Computed values

Q: What does optB88-vdW give for a neutral K vacancy in Rb2KNbO4 [I-42m] (40-atom cell)?
A: The total magnetization of the cell is 0.997 μB and the maximum local spin moment is 0.103 μB.

Task: estimate the PBEsol result for Ge substituting for Sb in K2AuSb [Cmcm] (1 in 8).
Answer: total magnetization of the cell 1 μB and maximum local spin moment 0.188 μB

Q: What does TM give for a neutral S vacancy (site 3 of 3) in BeLa3CrS7 [P63] (24-atom cell) (remark: not the ground state)?
A: The total magnetization of the cell is 8 μB and the maximum local spin moment is 3.516 μB.

Q: What does PBEsol give for the Sb$_{\mathrm{Cd}}$ defect in tetragonal CdSnZn$_2$Te$_4$ [I$\bar{4}$] (sublattice concentration 1/4) (remark: doubtful)?
A: The total magnetization of the cell is 0.250 μB and the maximum local spin moment is 0.072 μB.

Q: What does rVV10 give for the Br$_{\mathrm{i}}^{0}$ defect in hexagonal tin dibromide (SnBr$_2$) [P6$_3$/m] (periodic cell with 36 atoms)?
A: The total magnetization of the cell is 1 μB and the maximum local spin moment is 0.256 μB.

Q: What does LDA give for a neutral Ge vacancy (next to 4 Si) in SnSi2Ge3 [P63mc] (36-atom cell) (remark: doubtful)?
A: The total magnetization of the cell is 0.209 μB and the maximum local spin moment is 0.080 μB.

Q: What does r2SCAN+D3(BJ)-ATM give for the v$_{\mathrm{Sc}}^{0}$ defect (site 1 of 2) in cubic YSc$_7$N$_8$ [Fm$\bar{3}$m] (periodic cell with 32 atoms) (remark: doubtful: the moment doesn't fit the electron count, so bands are partly filled on this k-mesh)?
A: The total magnetization of the cell is 1.89 μB and the maximum local spin moment is 0.298 μB.

Task: estimate the r2SCAN result for the In$_{\mathrm{Ni}}$ defect in rhombohedral Sr$_3$NiIrO$_6$ [R$\bar{3}$c] (sublattice concentration 1/4) (remark: doubtful).
Answer: total magnetization of the cell 8.931 μB

Q: What does PBEsol give for the Cd$_{\mathrm{Al}}$ defect (4-fold site) in monoclinic MgInAlO$_4$ [Cm] (sublattice concentration 1/4)?
A: The total magnetization of the cell is 0.937 μB and the maximum local spin moment is 0.137 μB.

Task: estimate the HSE06 result for a neutral B interstitial in GdPd2O4 [I41/a] (28-atom cell) (remark: doubtful: the cells may be in different spin or electronic states, so their differences needn't come from the stated change).
Answer: total magnetization of the cell 28.99 μB

Q: What does vdW-DF2 give for the N$_{\mathrm{O}}$ defect (site 1 of 3) in monoclinic MgZn$_2$O$_3$ [Cc] (sublattice concentration 1/18)?
A: The total magnetization of the cell is 1 μB and the maximum local spin moment is 0.679 μB.

Task: estimate the BLYP result for the C$_{\mathrm{P}}$ defect (next to 1 Al and 3 Ga) in trigonal Ga$_2$Al$_2$NP$_3$ [P3m1] (16.7% C doping) (remark: doubtful).
Answer: total magnetization of the cell 0.054 μB and maximum local spin moment 0.023 μB

Task: estimate the r2SCAN result for the O$_{\mathrm{F}}$ defect (6-fold site) in tetragonal Rb$_3$NiF$_7$ [P4/mbm] (sublattice concentration 1/28).
Answer: total magnetization of the cell 1 μB

Task: estimate the r2SCAN+D3(BJ)-ATM result for P substituting for S (site 2 of 6) in a sheet of W4MoS6Te4 (1 in 18).
Answer: total magnetization of the cell 1 μB and maximum local spin moment 0.193 μB

Task: estimate the r2SCAN+D3(BJ) result for the Rh$_{\mathrm{Os}}$ defect in tetragonal CsRb$_2$OsO$_4$ [I$\bar{4}$m2] (sublattice concentration 1/4).
Answer: total magnetization of the cell 4.995 μB and maximum local spin moment 1.450 μB

Q: What does WC give for the v$_{\mathrm{Cs}}^{0}$ defect in rhombohedral caesium hexachloroantimonate (CsSbCl$_6$) [R$\bar{3}$] (periodic cell with 32 atoms)?
A: The total magnetization of the cell is 0.969 μB and the maximum local spin moment is 0.023 μB.